DFT results

At the PBEsol + spin-orbit coupling level, HfTa₂C₃ (space group Immm) shows a plasma frequency along the a axis of 6.8 eV, a Drude plasma frequency along b of 7.1 eV and an ωp (E ∥ c) of 6.2 eV. According to r²SCAN, LaNiBi (space group F-43m) (remark: signs depend on the cell's orientation) has a piezoelectric coefficient d14 of 9.7 pC/N. At the r2SCAN+U level, Mg₇NiSi₄O₁₆ (space group P-1) (at 300 K) shows a 50% quantile of the κL-weighted phonon frequency distribution for a 100 nm grain size of 125 1/cm and a 90% quantile of the κL-weighted phonon frequency distribution for a 100 nm grain size of 259 1/cm. According to r²SCAN, BiInTa2O8 (space group P-1) (at 600 K) has a heat-carrier mean free path (median) of 2.6 nm, a median group velocity vg of the heat carriers of 2.2 km s⁻¹ and a median τ of heat-carrying phonons of 1.7 ps. According to HSE06 + spin-orbit coupling, n-type carriers in K₂Au₂SnS₄ (space group P-1) has a highest power factor normalised by the relaxation time at 300 K with a Seebeck coefficient of magnitude no less than 100 microvolts per K of 2.7 ×10¹⁰ W/(m K² s), a highest power factor normalised by the relaxation time at 600 K with a Seebeck coefficient of magnitude no less than 100 microvolts per K of 7.0 ×10¹⁰ W/(m K² s) and a highest power factor normalised by the relaxation time at 900 K with a Seebeck coefficient of magnitude no less than 100 microvolts per K of 14 ×10¹⁰ W/(m K² s). At the r2SCAN+rVV10 level, CdInSbS (space group R3m) (at 300 K) shows a phonon thermal conductivity along the a axis of 7.1 W/m·K, a lattice thermal conductivity along the b axis of 7.1 W/m·K and a lattice thermal conductivity along the c axis of 6.5 W/m·K. At the r2SCAN+rVV10 level, thorium nitride bromide (space group P4/nmm) shows a root-mean-square displacement of Th along one axis at 0 K of 0.028 Å, a root-mean-square displacement of N along one axis at 0 K of 0.053 Å and a root-mean-square displacement of Br along one axis at 0 K of 0.046 Å. At the r²SCAN level, MgZn₂S₃ (space group Cmc2₁) shows a largest ωLO among the polar modes of 393 1/cm.